Simulation summary

SiO2 (Ia-3d); PBEsol, of the electrons alone, at long wavelengths; optical index n: 1.514; birefringence: 0.000; vs experiment: SiO2 (quartz (amethyst), P3121): size of the birefringence 0.009 (single crystal); SiO2 (α-quartz, P3121): refractive index 1.5442 (at 589.2 nm)
CsReO4 (Cmc21); PBE0, of the electrons alone, at long wavelengths; optical index n: 1.527; birefringence: 0.010
Nb4Ti5Al2Li4O25 (P1, No. 1); HSEsol, of the electrons alone, at long wavelengths; optical index n: 2.096; birefringence: 0.052
LaAlN2 (P21/c); HSEsol, of the electrons alone, at long wavelengths; optical index n: 2.419; birefringence: 0.034